Simulation summary

Compound & Case & Functional & Remark & Result \\
\hline
ZnF₂ (110) surface & ligand transfer F* + SOCl2 → Cl* + SOFCl, which hands Cl to a top Zn atom (originally bonded to 5 F), periodic surface cell, 1.65 nm² in area & HSE06-D3(BJ)//r²SCAN+rVV10 & not checked against measurements & lowest bound-state energy found, referenced to the separated reactants -1.30 eV; ΔE from the most strongly bound state found to the isolated products 0.91 eV \\
alpha-AlF₃ (011̄2), 5-fold coordinated site & ligand transfer F* + HCl → Cl* + HF, which hands Cl to a top Al atom (originally bonded to 5 F), periodic surface cell, 1.92 nm² in area & rev-vdW-DF2//r²SCAN+rVV10 & not checked against measurements & lowest bound-state energy found, referenced to the separated reactants -1.08 eV \\
fluorinated m-HfO₂(1̄11) with 18.3 F/nm² & ligand transfer F* + Ga(CH3)3 → CH3* + GaF(CH3)2, which hands CH3 to a top Hf atom (originally bonded to 5 F and 3 O), periodic surface cell, 1.31 nm² in area & HSE06-D3(BJ)//r²SCAN+rVV10 & not checked against measurements; the starting site has a lower form; the surface is metastable, as it has a lower form & lowest bound-state energy found, referenced to the separated reactants -1.25 eV; ΔE from the most strongly bound state found to the isolated products 2.18 eV \\
fluorinated w-ZnO(101̄0) (11.9 F/nm²) & ligand transfer F* + CH3COCl → Cl* + CH3COF, which hands Cl to a top Zn atom (originally bonded to 4 F and 1 O), periodic surface cell, 1.34 nm² in area & r²SCAN+rVV10 & not checked against measurements; the surface is metastable, as it has a lower form & lowest bound-state energy found, referenced to the separated reactants -1.51 eV; ΔE from the most strongly bound state found to the isolated products 0.80 eV \\